With HSE, we obtain for tetragonal BeCdO4Si (space group I-4) a mass density of 4.450 g/cc, an average nearest-neighbor distance of 1.710 Å, a cell length a of 4.691 Å, a unit-cell edge length c of 7.242 Å and a mean bond length between the Si site and its 4 nearest neighbours of 1.632 Å.

Calculations on tetragonal B2InN4Sc (space group P4/mmm) with r²SCAN yield a mass density of 5.087 g/cc, an average nearest-neighbor distance of 2.117 Å, a cell length a of 4.278 Å, a unit-cell edge length c of 4.234 Å and a mean bond length between the B site and its 6 nearest neighbours of 2.132 Å.

Calculations on monoclinic AuCuMg3Y2 (space group C2) (chemically ordered, C2) with GGA-PBEsol yield a mass density of 5.363 g/cc, an average nearest-neighbor distance of 2.829 Å, a cell length a of 8.262 Å, a b-axis lattice constant of 20.46 Å, a unit-cell edge length c of 5.642 Å and a β angle of the conventional unit cell of 95.28 degrees.

Calculations on La3CuZn2CdSi2 (space group Amm2) with r²SCAN yield a mass density of 6.437 g/cc, an average nearest-neighbor distance of 2.836 Å, a cell length a of 4.498 Å, a b-axis lattice constant of 12.40 Å, a unit-cell edge length c of 7.213 Å and a mean bond length between the La site and its 15 nearest neighbours of 3.395 Å.